* N occupying the oxygen site in a-InGaZnO4, oxygen site, original nearest neighbors: Ga 1.91 Å, In 2.14 Å, In 2.26 Å, In 2.33 Å: DD-PBE0 (remark: a learned potential made the glass; not checked against measurements, and a related check on crystals missed; one site in one model) reaction energy of filling the O vacancy (negative if favourable) (from ½N2, charge 0 when empty and -1 when filled, Fermi level at the conduction band minimum) -0.59 eV, reaction energy of filling the O vacancy (negative if favourable) (from ½N2, charge +2 when empty and -1 when filled, Fermi level at the conduction band minimum) -1.16 eV